According to HSE06 on r2SCAN+rVV10 geometries, zinc-blende-type Al0.83Sc0.17N alloyed with In at a cation fraction of 2.08% (stress-free, one quasi-random Al39Sc8InN48 cell) (remark: this method missed its lab check) has a calculated bandgap energy (counting any defect levels) of 4.27 eV. According to HSE06 on r2SCAN+rVV10 geometries, rutile TiO2 ((001) film at -2% biaxial strain, space group P42/mnm) (remark: not checked against measurements) has a calculated bandgap energy of 3.45 eV.